Calculated properties

| compound | symmetry | system | theory | remark | result |
|---|---|---|---|---|---|
| Ruddlesden–Popper Ir$_2$Sr$_3$O$_7$ | Ccce | neutral Ir vacancy, supercell size: 48 atoms, reference: pure elements | PET-OMAD-S (machine-learned potential) | - | E$_f$ 1.19 eV |
| germanium-IV (110) surface | - | H-terminated 9.8 Å slab | r²SCAN | doubtful: the gap is so narrow that the bands may be crossed or inverted | computed lowest direct bandgap 0.061 eV |
| NiSnAs2 | R3m | - | GGA-PBE | - | mean atomic volume 23.5 Å3/atom |
| orthorhombic magnesium silicon nitride (010) surface | - | 16.2-Å-thick slab | PW91 | - | conduction band minimum below the vacuum level 2.50 eV |
| CrSBr | Pmmn | sheet, 1 layer | rVV10 | - | magnetization M 1.00 μB/atom |
| ZrTe$_2$ (zirconium(IV) telluride) | P-3m1 | atomically thin sheet, 2 ML | PBE+D3(BJ) | - | density of states within about 0.2 eV of the Fermi energy 0.319 states/eV per atom |
| Zn$_2$CaP$_2$ | P-3m1 | neutral Ca antisite on the Zn site, 30 atoms/cell | PBE0@PBE | - | computed widest band gap in the vicinity of the Fermi level 2.326 eV; computed ε(lowest unoccupied) − ε(highest occupied) 2.326 eV |
| Al$_6$ThLu | P-6m2 | neutral Lu antisite on the Al site (12-fold site), 24 atoms/cell | r²SCAN+SOC | - | density of states within about 0.4 eV of the Fermi energy 0.374 states/eV per atom |
| Nb$_2$TaGe$_6$ | C222 | - | GGA-PBE | - | mass per unit volume 9.010 g/cm³; mean NN distance 2.688 Å; unit-cell parameter a 5.002 Å; b 8.667 Å; c-axis lattice parameter 6.824 Å; mean separation ⟨d⟩ between tantalum and its 10 closest neighbors 2.815 Å |
| ZrHf$_2$CN$_2$ (001) surface | I4/mmm | 13.9-Å-thick slab | PBE+rVV10L | doubtful: it includes the strain energy of another functional's geometry | specific surface energy 1.60 J/m^2 |
| Si$_3$N$_4$ (trisilicon tetranitride) | - | (0001)-oriented film, t ≈ 7 Å, outermost N atoms replaced with As | PBE+D3(BJ) | - | conduction band minimum below the vacuum level 4.17 eV |
| HfSTe | P3m1 | atomically thin sheet, 3 ML | r²SCAN+rVV10+SOC | - | density of states within about 0.2 eV of the Fermi energy 0.157 states/eV per atom |